4H-SiC in P63mc, No. 186, interstitial platinum (Pt_i), global-minimum configuration found for each charge state
functional: DFT-HSE06
remark: not checked against measurements
minimum principal component of the elastic dipole tensor for q = 0 (positive = expansive): 20.2 eV
median of the three elastic dipole tensor eigenvalues for the defect with charge 0 (positive when the crystal tends to expand): 29.5 eV
P1 in the 0 charge state (elastic dipole principal values ordered P1 ≥ P2 ≥ P3, positive for dilatation of the crystal): 44.6 eV

aluminum nitride (AlN), aluminum-site mercury (Hg_Al), global-minimum configuration found for each charge state
functional: DFT-r2SCAN
remark: not checked against measurements
lowest principal value of the defect elastic dipole, q = +1, Fermi energy at the valence-band maximum (expansion positive): 8.6 eV
intermediate principal value of the force dipole tensor (elastic dipole, positive for dilation of the crystal) in the +1 charge state, EF at the valence band top: 15.5 eV
P1 in the +1 charge state for EF = Ev (elastic dipole principal values ordered P1 ≥ P2 ≥ P3, positive for dilatation of the crystal): 19.2 eV

alpha-Al2O3 in R-3c, No. 167, oxygen self-interstitial paired with aluminum-site carbon (O_i–C_Al), global-minimum configuration found for each charge state
functional: DFT-r2SCAN
remark: not checked against measurements
lowest principal value of the defect elastic dipole, q = -3, Fermi energy at the valence-band maximum (expansion positive): 22.0 eV
intermediate principal value of the force dipole tensor (elastic dipole, positive for dilation of the crystal) in the -3 charge state, EF at the valence band top: 39.0 eV
P1 in the -3 charge state for EF = Ev (elastic dipole principal values ordered P1 ≥ P2 ≥ P3, positive for dilatation of the crystal): 49.8 eV

β-Ga2O3 in C2/m, Ge on Ga's site next to a vacancy of Ga, in its lowest form at each charge
functional: DD-r²SCAN
remark: the supercell may bias an open shell's anisotropy; not checked against measurements
minimum principal component of the elastic dipole tensor for q = 0 (positive = expansive): -19.5 eV
median of the three elastic dipole tensor eigenvalues for the defect with charge 0 (positive when the crystal tends to expand): -6.7 eV
P1 in the 0 charge state (elastic dipole principal values ordered P1 ≥ P2 ≥ P3, positive for dilatation of the crystal): 1.9 eV

baddeleyite-type HfO2, interstitial copper (Cu_i), in the most stable geometry along its diffusion pathway
functional: DFT-HSE06
remark: not checked against measurements
lowest principal value of the defect elastic dipole, q = +1, Fermi energy at the valence-band maximum (expansion positive): 3.9 eV
intermediate principal value of the force dipole tensor (elastic dipole, positive for dilation of the crystal) in the +1 charge state, EF at the valence band top: 8.2 eV
P1 in the +1 charge state for EF = Ev (elastic dipole principal values ordered P1 ≥ P2 ≥ P3, positive for dilatation of the crystal): 12.9 eV

gallium nitride (GaN), gallium vacancy paired with gallium-site zinc (V_Ga–Zn_Ga), in the most stable geometry along its diffusion pathway
functional: DFT-r2SCAN
remark: the pair may not be bound; a rival form or path lies close; not checked against measurements
lowest principal value of the defect elastic dipole, q = -4, Fermi energy at the valence-band maximum (expansion positive): 5.8 eV
intermediate principal value of the force dipole tensor (elastic dipole, positive for dilation of the crystal) in the -4 charge state, EF at the valence band top: 5.8 eV
P1 in the -4 charge state for EF = Ev (elastic dipole principal values ordered P1 ≥ P2 ≥ P3, positive for dilatation of the crystal): 15.5 eV

alpha-quartz SiO2 in P3221, No. 154, silicon-site bismuth (Bi_Si), global-minimum configuration found for each charge state
functional: DD-r²SCAN
remark: not checked against measurements
lowest principal value of the defect elastic dipole, q = +1, Fermi energy at the valence-band maximum (expansion positive): -2.3 eV
intermediate principal value of the force dipole tensor (elastic dipole, positive for dilation of the crystal) in the +1 charge state, EF at the valence band top: 1.8 eV
P1 in the +1 charge state for EF = Ev (elastic dipole principal values ordered P1 ≥ P2 ≥ P3, positive for dilatation of the crystal): 3.8 eV

θ-CuAl2 in I4/mcm, No. 140, copper-site palladium (Pd_Cu)
functional: DFT-PBEsol
remark: not checked against measurements
P_min, lowest principal value of the elastic dipole tensor Pij (P > 0 for expansion): 2.7 eV
intermediate eigenvalue of the elastic dipole tensor (positive for lattice expansion): 2.7 eV
highest principal component of the elastic dipole tensor, P_max (positive for expansion of the host): 4.0 eV

hafnon (HfSiO4), oxygen vacancy paired with silicon-site boron (V_O–B_Si), global-minimum configuration found for each charge state
functional: DD-r²SCAN
remark: not checked against measurements
lowest principal value of the defect elastic dipole, q = +1, Fermi energy at the valence-band maximum (expansion positive): -12.8 eV
intermediate principal value of the force dipole tensor (elastic dipole, positive for dilation of the crystal) in the +1 charge state, EF at the valence band top: -11.2 eV
P1 in the +1 charge state for EF = Ev (elastic dipole principal values ordered P1 ≥ P2 ≥ P3, positive for dilatation of the crystal): -0.3 eV

hexagonal La2O3, lanthanum-site iron (Fe_La), global-minimum configuration found for each charge state
functional: DFT-HSE06
remark: the supercell may bias an open shell's anisotropy; not checked against measurements
lowest principal value of the defect elastic dipole, q = +2, Fermi energy at the valence-band maximum (expansion positive): -7.6 eV
intermediate principal value of the force dipole tensor (elastic dipole, positive for dilation of the crystal) in the +2 charge state, EF at the valence band top: -4.6 eV
P1 in the +2 charge state for EF = Ev (elastic dipole principal values ordered P1 ≥ P2 ≥ P3, positive for dilatation of the crystal): 2.9 eV

indium gallium zinc oxide (InGaZnO4) in P2/m, No. 10, indium-site tungsten (W_In), no cation disorder, lowest-energy defect geometry at each charge
functional: DFT-r2SCAN
remark: the supercell may bias an open shell's anisotropy; not checked against measurements
lowest principal value of the defect elastic dipole, q = +2, Fermi energy at the valence-band maximum (expansion positive): -4.7 eV
intermediate principal value of the force dipole tensor (elastic dipole, positive for dilation of the crystal) in the +2 charge state, EF at the valence band top: -0.8 eV
P1 in the +2 charge state for EF = Ev (elastic dipole principal values ordered P1 ≥ P2 ≥ P3, positive for dilatation of the crystal): 9.9 eV

magnesium oxide (MgO), magnesium-site boron (B_Mg), global-minimum configuration found for each charge state
functional: DD-r²SCAN
remark: not checked against measurements
lowest principal value of the defect elastic dipole, q = +1, Fermi energy at the valence-band maximum (expansion positive): 1.1 eV
intermediate principal value of the force dipole tensor (elastic dipole, positive for dilation of the crystal) in the +1 charge state, EF at the valence band top: 1.1 eV
P1 in the +1 charge state for EF = Ev (elastic dipole principal values ordered P1 ≥ P2 ≥ P3, positive for dilatation of the crystal): 7.7 eV